Simulation summary

hexagonal Zn4La3Si2 (#189) | OFR2 | formation energy -0.50 eV/atom
orthorhombic NiSrGe2 (#63) | PBEsol | formation energy -0.57 eV/atom
L12 Cu3Ag (Pm-3m) | LDA | formation energy 0.10 eV/atom
trigonal ordered HgMn3S3.5Se0.5 (#156) | HSE06 (remark: not the ground state; doubtful: it includes the strain energy of another functional's geometry) | formation energy -0.90 eV/atom
AgAl3 (P63/mmc) | PBEsol | formation energy 0.16 eV/atom
tetragonal GaFe5 (#123) | PBEsol | formation energy -0.05 eV/atom
tetragonal ordered Hf0.5Zr0.5CoAuZn (#115) | SevenNet-l3i5 (machine-learned potential) | formation energy -0.31 eV/atom
orthorhombic InRuMg (#38) | PET-MAD-S 1.6 (machine-learned potential) | formation energy -0.10 eV/atom